Calculations on MoCo₅ [Cmmm] with r²SCAN yield a density of states within about 0.2 eV of the Fermi level of 0.926 states/eV per atom, a spin polarisation near the Fermi level of -32.93 % and a largest spin moment on one atom of 1.721 μB. With vdW-DF, we obtain for Ti₂CuAl [P2₁/m] ([100] axis strained by +2.4%, remaining dimensions unchanged) a density of states within about 0.2 eV of the Fermi level of 0.786 states/eV per atom. Calculations on Ga₅N₂PAs₂ [R3m] with MS0 yield a density of states within about 0.2 eV of the Fermi level of 0.054 states/eV per atom. Calculations on MnPd2Co [I4/mmm] with OFR2 yield a density of states within about 0.2 eV of the Fermi level of 0.646 states/eV per atom, a mean Fermi velocity of 3.707 10⁵ m/s, a spin polarisation near the Fermi level of -48.91 % and a largest spin moment on one atom of 3.741 μB.